DFT results

Calculations on the initially clean α-Al2O3(0001) surface with 5.1 O atoms per nm² each replaced by 2 Br (1.37 nm² cell) with HSE06//r2SCAN+rVV10 (remark: a rebuilt layer, which a real surface needn't reach) yield a highest occupied level of the slab's upper half (relative to vacuum) of -7.98 eV and a lowest unoccupied level of the slab's upper half (relative to vacuum) of -3.01 eV.
With HSE06//r2SCAN+rVV10, we obtain for initially bare HfO2(-111) (monoclinic phase) + 6.9 HBr/nm² adsorbed (1.31 nm² cell) (remark: a rebuilt layer, which a real surface needn't reach) a highest occupied level of the slab's upper half (relative to vacuum) of -7.76 eV and a lowest unoccupied level of the slab's upper half (relative to vacuum) of -3.33 eV.
Calculations on initially clean m-ZrO2(-111) with substitutional S_O at an areal density of 6.8 nm⁻² (1.33 nm² cell) with HSE06//r2SCAN+rVV10 yield a highest occupied level of the slab's upper half (relative to vacuum) of -7.33 eV and a lowest unoccupied level of the slab's upper half (relative to vacuum) of -4.21 eV.
With HSE06//r2SCAN+rVV10, we obtain for pristine rutile TiO2(110) after substitution of 2 Cl for each of 3.5 O/nm² (1.15 nm² cell) (remark: sensitive to the slab's thickness) a highest occupied level of the slab's upper half (relative to vacuum) of -8.68 eV and a lowest unoccupied level of the slab's upper half (relative to vacuum) of -5.72 eV.
Calculations on restructured a-Si3N4 with NH2 and NH groups after substituting Cl for 1.7 NH2 groups per nm² (1.16 nm² cell) with r2SCAN+rVV10 (remark: one patch of a glass that a learned potential made) yield a highest occupied level of the slab's upper half (relative to vacuum) of -5.60 eV and a lowest unoccupied level of the slab's upper half (relative to vacuum) of -1.22 eV.
With HSE06//r2SCAN+rVV10, we obtain for a rearranged form of hydroxylated hexagonal La2O3(0001), with OH (1.20 nm² cell) a highest occupied level of the slab's upper half (relative to vacuum) of -5.26 eV and a lowest unoccupied level of the slab's upper half (relative to vacuum) of -0.80 eV.
Calculations on the Si0.5Ge0.5(100)-(2×1) surface with one Cl on each dimer atom, after F has replaced 3.3 Cl per nm² (1.23 nm² cell) with r2SCAN+rVV10 (remark: one random arrangement of the alloy; this method missed its lab check on level shifts) yield a highest occupied level of the slab's upper half (relative to vacuum) of -6.60 eV and a lowest unoccupied level of the slab's upper half (relative to vacuum) of -5.35 eV.
With r2SCAN+rVV10, we obtain for hydroxylated β-Ga2O3(010) (terminal OH: 5.8 nm⁻², bridging OH: 5.8 nm⁻²) after 0.7 OH → F substitutions per nm² (1.37 nm² cell) a highest occupied level of the slab's upper half (relative to vacuum) of -7.18 eV and a lowest unoccupied level of the slab's upper half (relative to vacuum) of -3.71 eV.